Simulation summary

Compound, System, Method, Remark, Result
the reaction Rh(CH2CHCHCH2)(Cp)* → Rh(CH2CHCHCH)(Cp)* + H* on Rh(111) precovered with 1.9 (Cp) per nm², 1.57 nm² cell, harmonic transition-state theory on rev-vdW-DF2, "this method missed its lab check on clean surfaces' barriers; an adsorbate's ring lies on the surface, and has nearly left its metal; an adsorbed state may be short-lived; may be too fast, as any rise to the separated fragments isn't counted", log10 k_fwd (s⁻¹) at 200 °C 7.9; log10 k_fwd (s⁻¹) at 300 °C 8.8; log10 k_fwd (s⁻¹) at 400 °C 9.4
the reaction Ru(chd)* + O* → Ru* + cyclo[CH(O)CH2CH2CHCHCH]* on Ru(10-11), "chd: 1,3-cyclohexadiene", harmonic transition-state theory on optB88-vdW//rev-vdW-DF2, "the same calculation in rev-vdW-DF2 missed its lab check on barriers; an adsorbate's ring lies on the surface, and has nearly left its metal; the saddle is only one stage's, and another may be higher; DFT didn't follow the whole path", "log10 of the site-normalized forward rate constant in s⁻¹ at unit coverages, 200 °C -8.7; log10 of the site-normalized forward rate constant in s⁻¹ at unit coverages, 300 °C -5.1; log10 of the site-normalized forward rate constant in s⁻¹ at unit coverages, 400 °C -2.5"